Computed values

crystal  system  method  remark  ¹⁷O principal hyperfine coupling constant (smallest in magnitude) [MHz]  intermediate-magnitude principal value of the ¹⁷O hyperfine tensor [MHz]  ¹⁷O principal hyperfine coupling constant (largest in magnitude) [MHz]  core spin-polarisation contribution to A_iso(¹⁷O) [MHz]
baddeleyite (ZrO2)  La_Zr–Ga_Zr center, charge -1, spin 1/2, about C1 symmetry, nucleus: O with 1 Ga at 1.93 Å, 1 O at 2.12 Å, 1 Zr at 2.13 Å and 1 La at 2.48 Å, 2.12 Å from the atom with the most spin  HSE06  this charge is never the stable one  7.49  8.26  -220  65.7
cubic Y2O3  H_i–Hf_Y center, charge +1, spin 1/2, on the Y site with 6 O at a mean 2.28 Å, about C1 symmetry, nucleus: O with 4 Y at 2.27 to 2.33 Å and 1 H at 2.38 Å, 2.38 Å from the atom with the most spin  HSE06  this charge is never the stable one  -7.74  -7.88  -53.7  13.0